Task: estimate the r2SCAN shifted to the HSE06 gap + spin-orbit coupling result for RbMg4Bi2Sb (space group P4/mmm).
Answer: theoretical onset above band gap 0.21 eV, onset of direct absorption at 10 per μm 2.06 eV, direct absorption at 589 nm 11 per μm and efficiency of an ideal solar cell 0.5 μm thick by direct absorption 21.6 %

Task: estimate the r²SCAN result for CuAuGa (space group Ama2, no. 40).
Answer: plasma frequency 7.28 eV, rms Fermi velocity 10.5 ×10⁵ m/s, resistivity times mean free path 10.1 ×10⁻¹⁶ Ω m², lowest plasma frequency 7.01 eV, highest plasma frequency 7.76 eV and resistivity times mean free path along best axis 8.97 ×10⁻¹⁶ Ω m²

Task: estimate the r²SCAN result for YZr4Ir5 (space group P4/mmm).
Answer: volume 18 Å³ per atom

Q: What does r²SCAN give for Sc2Zr4In3C3 (space group C2/c)?
A: The mean Bader charge (Sc) is 1.60 e, the mean Bader charge (Zr) is 1.62 e, the mean Bader charge (In) is -0.99 e and the mean Bader charge (C) is -2.23 e.